| formula | symmetry | method | incompressibility [GPa] |
|---|---|---|---|
| Co₄HfGa₃ intermetallic | Im3̄m | MACE-MPA-0 (machine-learned potential) | 172 |
| InB₃P₃Sb | P3m1 | DFT (PBEsol) | 109 |
| Ba2Al4Si3Ge | P-4m2 | PET-MAD-S 1.6 (machine-learned potential) | 62 |
| ordered Hg₀.₅Zn₀.₅Se | I4̄2d | Stillinger-Weber (force field) | 58 |
| TiNbMg intermetallic | Imm2 | DFT (PBEsol) | 100 |
| Pt₅Ga intermetallic | P6̄2m | HSE06 hybrid DFT | 244 |
| Ag3Y6Al2In | Immm | DFT (PBEsol) | 71 |
| HfPtPdAg intermetallic | I4̄m2 | HSE06 hybrid DFT | 182 |